First-principles data

| Formula | Space group | Functional | Result |
|---|---|---|---|
| TlSbSeTe | R3m | PET-OMAD-S (machine-learned potential) | average volume per atom 30 Å3/atom |
| monoclinic HfW<sub>3</sub>C<sub>2</sub>N<sub>2</sub> | #12 | PET-OMat-S (machine-learned potential) | bulk elastic modulus 309 GPa |